DFT (r2SCAN) predicts that MnCo2Ga3 [P4/mmm] has a lattice constant a of 2.788 Å, a lattice constant c of 9.524 Å, a density of 8.570 g/cm³, a mean distance to the nearest neighbour of 2.499 Å, a shortest distance from Mn to its first shell of neighbours of 2.667 Å and a longest distance from Mn to its first shell of neighbours of 2.788 Å. DFT (r2SCAN) predicts that W2GaC [P63/mmc] (at 1.5 GPa) has a lattice constant a of 3.051 Å, a lattice constant c of 13.06 Å, a density of 14.18 g/cm³, a mean distance to the nearest neighbour of 2.271 Å, a shortest distance from C to its first shell of neighbours of 2.116 Å and a longest distance from C to its first shell of neighbours of 2.116 Å.